Computed values

We ran r2SCAN on strontium gallium oxide (SrGa2O4) (Fd-3m) and found that its formation energy is -2.23 eV per atom.
When titanium platinum nickel germanide (Ti2PtNiGe2) (R3m) is calculated with r2SCAN, the calculated minimum direct band gap is 1.338 eV.